Computed values

r²SCAN gives an ordered alloy with P on 1 of 8 N sites in titanium nitride (TiN) in Fm$\bar{3}$m (neutral Ti8N7P cell of symmetry Fm-3m, in tension along [100], other stresses relaxed) a lateral strain normal to both the tensile axis and [010] at 15% elongation of -2.2 %, a lateral strain normal to both the tensile axis and [010] at 17.5% elongation of -2.5 % and a lateral strain normal to both the tensile axis and [010] at 20% elongation of -2.7 %. r²SCAN gives cubic aluminum arsenide (AlAs) in F$\bar{4}$3m (pulled along [111] under a steady isostatic pressure of 8 GPa, otherwise free to deform, stress and strain zeroed after pressurization) a lateral strain normal to both the tensile axis and [1$\bar{1}$0] at 15% elongation of -2.9 %, a lateral strain normal to both the tensile axis and [1$\bar{1}$0] at 17.5% elongation of -3.1 %, a lateral strain normal to both the tensile axis and [1$\bar{1}$0] at 20% elongation of -3.3 %, a lateral strain normal to both the tensile axis and [1$\bar{1}$0] at 22.5% elongation of -3.3 % and a lateral strain normal to both the tensile axis and [1$\bar{1}$0] at 25% elongation of -3.3 %. r²SCAN gives tetragonal silica (SiO$_2$) in P4$_2$/mnm (rutile type, tensile loading in the [100] direction, transverse and shear stresses relaxed) a lateral strain normal to both the tensile axis and [010] at 1% elongation of -0.2 %, a lateral strain normal to both the tensile axis and [010] at 2.5% elongation of -0.4 %, a lateral strain normal to both the tensile axis and [010] at 5% elongation of -0.9 %, a lateral strain normal to both the tensile axis and [010] at 7.5% elongation of -1.4 % and a lateral strain normal to both the tensile axis and [010] at 10% elongation of -1.9 %. r²SCAN predicts that an ordered alloy with Cr on 1 of 16 Ru sites in ruthenium (Ru) in P6$_3$/mmc (electrically neutral P$\bar{6}$m2 cell of Ru$_{15}$Cr, tensile test along [0001], fully relaxed apart from the imposed strain) has a transverse strain along [2$\bar{1}$$\bar{1}$0] at 15% tensile strain of -2.4 %. r²SCAN predicts that an ordered alloy with Bi on 1 of 16 W sites in W in Im-3m (neutral W15Bi cell of symmetry Pm-3m, in tension along [100], other stresses relaxed) has a lateral strain normal to both the tensile axis and [010] at 1% elongation of -0.3 %, a lateral strain normal to both the tensile axis and [010] at 2.5% elongation of -0.8 %, a lateral strain normal to both the tensile axis and [010] at 5% elongation of -1.6 %, a lateral strain normal to both the tensile axis and [010] at 7.5% elongation of -2.3 %, a lateral strain normal to both the tensile axis and [010] at 10% elongation of -3.1 % and a lateral strain normal to both the tensile axis and [010] at 12.5% elongation of -4.0 %. r²SCAN predicts that an ordered alloy with Pt on 1 of 16 Mo sites in molybdenum (Mo) in Im$\bar{3}$m (Mo$_{15}$Pt cell in Pm-3m, no net charge, uniaxial-stress tension in [100], other stress components zero) has a lateral strain normal to both the tensile axis and [010] at 12.5% elongation of -3.9 % and a lateral strain normal to both the tensile axis and [010] at 15% elongation of -4.9 %. r²SCAN predicts that an ordered alloy with B on 1 of 8 In sites in InP in F-43m (neutral In7BP8 cell of symmetry F-43m, in tension along [111], other stresses relaxed) (remark: the structure may change to another form before the highest stress) has a lateral strain normal to both the tensile axis and [1$\bar{1}$0] at 5.3% elongation of -0.9 %, a lateral strain normal to both the tensile axis and [1$\bar{1}$0] at 7.8% elongation of -1.2 %, a lateral strain normal to both the tensile axis and [1$\bar{1}$0] at 10.3% elongation of -1.5 %, a lateral strain normal to both the tensile axis and [1$\bar{1}$0] at 12.8% elongation of -1.7 %, a lateral strain normal to both the tensile axis and [1$\bar{1}$0] at 15.3% elongation of -1.9 % and a lateral strain normal to both the tensile axis and [1$\bar{1}$0] at 17.8% elongation of -2.1 %. r²SCAN predicts that cubic niobium nitride (NbN) in Fm$\bar{3}$m (pulled along [111] under a steady isostatic pressure of 8 GPa, otherwise free to deform, stress and strain zeroed after pressurization) (remark: in r2SCAN the structure is unstable, or nearly so, even before it's strained) has a transverse strain along [1$\bar{1}$0] at 40% tensile strain of -9.0 %, a transverse strain along [1$\bar{1}$0] at 42.5% tensile strain of -9.1 %, a transverse strain along [1$\bar{1}$0] at 45% tensile strain of -9.3 %, a transverse strain along [1$\bar{1}$0] at 47.5% tensile strain of -9.4 %, a transverse strain along [1$\bar{1}$0] at 50% tensile strain of -9.6 % and a transverse strain along [1$\bar{1}$0] at 52.5% tensile strain of -9.8 %.